DFT results

* La3BeN3 (space group P4/mmm): r2SCAN net spin moment 0.00 μB per atom
* Al17P18H3 (space group Cm): r2SCAN net spin moment 0.00 μB per atom
* TlSr2MoReTcO12 (space group C2/c): HSE06 calculated direct band gap 1.90 eV
* Zr2N2Te (space group P-3m1): r2SCAN+rVV10 bulk modulus K 145 GPa
* YCu4O8 (space group P-1): r2SCAN shear modulus 38 GPa, modulus of elasticity in tension 97 GPa
* U3Ni3Sb4 (space group I-43d): r2SCAN+rVV10 ρ 11.05 g/cm^3, energy above the convex hull of competing phases -109 meV per atom, cohesive energy (E_coh) 5.02 eV/atom
* Cr3Sb5O16 (space group Cc): r2SCAN+U shear modulus 102 GPa, modulus of elasticity in tension 257 GPa
* RhTaO4 (space group I4_1md): r2SCAN+rVV10 net spin moment 0.00 μB per atom
* KSrTiTaN4 (space group P4/nmm), (001) surface: r2SCAN VBM depth below vacuum 2.95 eV
* ordered Sn0.1Ge0.7Si0.2 (space group P2_1): r2SCAN ΔE_f 0.04 eV/atom
* tungsten dioxide (WO2) (space group P2_1): r2SCAN+U ρ 10.95 g/cm^3 [experiment: WO2 (δ, P21/c): density = 10.82 g/cm³ (theoretical (X-ray) density)]
* pyrochlore Lu2Pt2O7, ion: Cu, by: interstitial, directions: 1: a search for hops corrected in HSE06 (with a learned potential, which alone relaxed some or all structures) (remark: here with no correction for the supercell's size) HSE06 migration barrier of interstitial Cu along the lowest-energy path 2.25 eV